| Compound | Space group | Functional | Formation energy [eV/atom] |
|---|---|---|---|
| Ba7ThTa15MoO48 | P3 | r2SCAN | -3.21 |
| Ca<sub>6</sub>Ni<sub>16</sub>Si<sub>7</sub> | R3m | r2SCAN | -0.46 |